Simulation summary

At the PBEsol+D3(BJ) level, SnGeSe4 (space group No. 5) (remark: doubtful: it includes the strain energy of another functional's geometry) shows a GeSe2–SnSe2 mixing energy (I-42d endmembers as reference) of -0.800 meV atom⁻¹. According to PBEsol+D3(BJ), SnGe3Se8 (space group C2) (remark: doubtful: it includes the strain energy of another functional's geometry) has a GeSe2–SnSe2 mixing energy (I-42d endmembers as reference) of 1.913 meV atom⁻¹.